r2SCAN-D4//ωB97X-D3(BJ) gives the gas-phase proton-transfer reaction Ti(CH3)Cl3 + CH3OH → Ti(CH3O)(CH3)Cl2 + HCl (remark: the same calculation in ωB97M-V missed its lab check on activation energies) a Δ‡H at 298 K (singlet PES, referenced to separated reactants) of 5.6 kJ/mol.

r2SCAN-D4//ωB97X-D3(BJ) gives the gas-phase abstraction Cu(P(CH3)3)(acac) + Cl → Cu(P(CH2)(CH3)2)(acac) + HCl (acac: acetylacetonate) (remark: the same calculation in ωB97M-V missed its lab check on activation energies; the saddle lies below the separated products) an activation enthalpy at 298 K relative to the separated reactants on the doublet surface of -99.3 kJ/mol.

PW6B95-D3(BJ)//ωB97X-D3(BJ) gives the gas-phase protolysis WH2Cp2 + (CH3)2NNH2 → WH(CH3N(CH3)NH)Cp2 + H2 (remark: the same calculation in ωB97M-V missed its lab check on activation energies) a Δ‡H at 298 K (singlet PES, referenced to separated reactants) of 257.3 kJ/mol.

PW6B95-D3(BJ)//ωB97X-D3(BJ) predicts that the abstraction RhH(PF3)4(g) + Cl(g) → Rh(PF3)4(g) + HCl(g) (remark: the same calculation in ωB97M-V missed its lab check on activation energies) has an activation enthalpy at 298 K relative to the separated reactants on the doublet surface of -71.1 kJ/mol.

r2SCAN-D4//ωB97X-D3(BJ) gives the gas-phase addition pathway from Nb((CH3)3CN)(N(CH3)2)3 + CH3OH to Nb((CH3)3CNH)(N(CH3)2)3(CH3O) (remark: not checked against measurements) a Δ‡H at 298 K (singlet PES, referenced to separated reactants) of 0.9 kJ/mol.

PW6B95-D3(BJ)//ωB97X-D3(BJ) gives the Ti(CH3)Cl2 + CH3Cl abstraction channel of the gas-phase Ti(CH3)Cl3 + CH3 reaction (remark: the same calculation in ωB97M-V missed its lab check on activation energies) an activation enthalpy at 298 K relative to the separated reactants on the doublet surface of 47.0 kJ/mol.

PW6B95-D3(BJ)//ωB97X-D3(BJ) predicts that the gas-phase ligand-exchange reaction TiH3F + SiH4 → TiH4 + SiH3F (remark: not checked against measurements; the saddle lies below the separated products) has a Δ‡H at 298 K (singlet PES, referenced to separated reactants) of 89.4 kJ/mol.

PBE0-D3(BJ)//ωB97X-D3(BJ) predicts that the gas-phase protolysis SiH2(N(CH3)2)(OH) + H2O → SiH(N(CH3)2)(OH)2 + H2 (remark: the same calculation in ωB97M-V missed its lab check on activation energies) has a Δ‡H at 298 K (singlet PES, referenced to separated reactants) of 105.9 kJ/mol.

ωB97M-V//ωB97X-D3(BJ) gives the gas-phase proton-transfer reaction HfI4 + HBr → HfBrI3 + HI (remark: this method missed its lab check on activation energies) a Δ‡H at 298 K (singlet PES, referenced to separated reactants) of 28.5 kJ/mol.

ωB97M-V//ωB97X-D3(BJ) predicts that the gas-phase proton-transfer reaction Co(CH2CHCH2)(CO)3 + H2O2 → Co(OOH)(CO)3 + CH3CHCH2 (remark: this method missed its lab check on activation energies) has a Δ‡H at 298 K (singlet PES, referenced to separated reactants) of 87.4 kJ/mol.

CCSD(T)//ωB97X-D3(BJ) gives the gas-phase ligand-exchange reaction CrO2Cl2 + SiH2Cl2 → CrH(O)2Cl + SiHCl3 (remark: not checked against measurements; its basis overbinds saddles with such heavy atoms, so the barrier is probably too low) a Δ‡H at 298 K (singlet PES, referenced to separated reactants) of 93.8 kJ/mol.

PW6B95-D3(BJ)//ωB97X-D3(BJ) gives the gas-phase ligand-exchange reaction WBr5 + SiH2Cl2 → WBr4Cl + SiH2BrCl (remark: not checked against measurements; strong spin-orbit coupling is left out) an activation enthalpy at 298 K relative to the separated reactants on the doublet surface of 52.4 kJ/mol.

ωB97M-V//ωB97X-D3(BJ) gives the gas-phase proton-transfer reaction GeCl4 + HBr → GeBrCl3 + HCl (remark: this method missed its lab check on activation energies) a Δ‡H at 298 K (singlet PES, referenced to separated reactants) of 137.0 kJ/mol.

CCSD(T)//ωB97X-D3(BJ) predicts that the gas-phase silylation reaction RuOF4 + SiHCl3 → RuO(SiCl3)F3 + HF (remark: not checked against measurements; its basis overbinds saddles with such heavy atoms, so the barrier is probably too low) has a Δ‡H at 298 K (singlet PES, referenced to separated reactants) of 129.0 kJ/mol.

r2SCAN-D4//ωB97X-D3(BJ) gives the gas-phase ligand exchange SnH2Cl2 + SiH4 → SnH3Cl + SiH3Cl (remark: not checked against measurements) a Δ‡H at 298 K (singlet PES, referenced to separated reactants) of 122.0 kJ/mol.

CCSD(T)//PBE0-D3(BJ) gives the gas-phase reaction RuCl3 + SiH4 → RuHCl2 + SiH3Cl (remark: not checked against measurements; the program warned about an electronic state; the reactants first form a complex; oxidative addition wasn't searched) a single-step enthalpy of the transition state relative to separated reactants at 298 K of -23.3 kJ/mol.